Q: What does r2SCAN give for the (103) surface of Sc2TcNi (P4/mmm)?
A: The E_vac − EF is 3.65 eV.

Task: estimate the r2SCAN result for the (121) surface of Ta2Nb4PtAl (Pmmm).
Answer: E_vac − EF 4.03 eV

Q: What does r2SCAN give for rhombohedral N1 O1 Zr3(10-11) surface (R-3)?
A: The E_vac − EF is 2.81 eV.

Q: What does r2SCAN give for tetragonal La1 Ni2 P2(103) surface (I4/mmm) (nonmagnetic calculation)?
A: The E_vac − EF is 3.39 eV.

Task: estimate the r2SCAN result for tetragonal Ca1 Si2 Zn9(001) surface (I4_1/amd).
Answer: E_vac − EF 4.27 eV

Q: What does r2SCAN give for rhombohedral Ca2 Mg1 Pd3(10-11) surface (R-3m)?
A: The E_vac − EF is 2.94 eV.

Task: estimate the r2SCAN result for orthorhombic Ge2 N8 Ti5(100) surface (Cmmm).
Answer: E_vac − EF 4.56 eV

Q: What does r2SCAN give for NaCl-type LuTe(100) surface?
A: The E_vac − EF is 3.31 eV.

Q: What does r2SCAN give for orthorhombic Ga1 Nb1 Zn2(021) surface (Cmcm)?
A: The E_vac − EF is 4.35 eV.

Task: estimate the r2SCAN result for hexagonal Bi2 Mn3 Sb1(10-10) surface (P6_3/mmc).
Answer: E_vac − EF 4.43 eV

Q: What does r2SCAN+rVV10 give for the (10-14) surface of Y2NbC2 (P-3m1)?
A: The E_vac − EF is 3.45 eV.

Q: What does r2SCAN+D4 give for alpha-Zr(11-20) surface (P6_3/mmc)?
A: The E_vac − EF is 3.07 eV.
Experiment gives Zr (P63/mmc) a work function of 4.05 eV (thermionic).

Task: estimate the r2SCAN result for the (211) surface of Ca3MgO (Pm-3m).
Answer: E_vac − EF 2.80 eV

Task: estimate the r2SCAN result for rhombohedral Nb1 W3(10-17) surface (R-3m).
Answer: E_vac − EF 4.06 eV

Q: What does r2SCAN give for rhombohedral Al3 Ca1(11-26) surface (R-3m)?
A: The E_vac − EF is 3.58 eV.

Task: estimate the PBEsol result for tetragonal Ag1 Hg1 Pd2(100) surface (I4/mmm).
Answer: E_vac − EF 4.84 eV

Task: estimate the PBEsol result for tetragonal Al1 Cu3(111) surface (I4/mmm).
Answer: E_vac − EF 4.69 eV

Task: estimate the r2SCAN result for tetragonal Nb1 Ni6 Ta1(113) surface (P4/mmm) (nonmagnetic calculation).
Answer: E_vac − EF 4.65 eV

Q: What does r2SCAN give for hexagonal C3 Ga1 Ti4(10-10) surface (P6_3/mmc)?
A: The E_vac − EF is 3.90 eV.

Q: What does PBEsol give for tetragonal In1 Re1 Sc2 Ti2(110) surface (P4/mmm)?
A: The E_vac − EF is 3.99 eV.

Q: What does r2SCAN give for rhombohedral Ba1 La2 S2 Si2(0001) surface (R-3m)?
A: The E_vac − EF is 2.37 eV.

Q: What does r2SCAN give for the (11-20) surface of Mn3Ni2Rh (P-3m1)?
A: The E_vac − EF is 4.40 eV.

Task: estimate the r2SCAN+rVV10 result for orthorhombic Be1 Si2 Y1(111) surface (Cmcm).
Answer: E_vac − EF 4.18 eV

Task: estimate the r2SCAN result for the (001) surface of W2Re2Al3 (I4/mmm).
Answer: E_vac − EF 3.08 eV

Q: What does r2SCAN give for cubic Ag1 Al3(111) surface (Pm-3m)?
A: The E_vac − EF is 4.12 eV.

Task: estimate the r2SCAN result for orthorhombic Ho2 Pt1(011) surface (Pnma).
Answer: E_vac − EF 2.90 eV

Q: What does r2SCAN+rVV10 give for tetragonal Al2 Ga1 Mg1(113) surface (P4/mmm)?
A: The E_vac − EF is 4.01 eV.

Q: What does r2SCAN give for monoclinic Co1 Fe1 Si2(102) surface (P2_1)?
A: The E_vac − EF is 4.63 eV.

Q: What does PBEsol give for the (201) surface of U2Cr2C3 (C2/m) (no spin)?
A: The E_vac − EF is 3.77 eV.

Task: estimate the r2SCAN result for cubic B6 Y1(211) surface (Pm-3m).
Answer: E_vac − EF 4.42 eV
As measured, B6 Y1 (Pm-3m) has a work function of 2.2 eV (apparent (Richardson) work function, thermionic emission).

Q: What does r2SCAN give for cubic Cd1 N1 Sc3(210) surface (Pm-3m)?
A: The E_vac − EF is 3.00 eV.

Task: estimate the r2SCAN+rVV10 result for the (110) surface of LaInBiSb (P21/m).
Answer: E_vac − EF 3.78 eV